SnBiSbS4 (R3m)
functional: DFT-LDA
formation energy: -0.43 eV/atom